{"compound": "LiSb2NbO6", "space_group": "P4mm", "method": "SevenNet-0+D3(BJ) (machine-learned potential)", "heat of formation [eV per atom]": -1.70}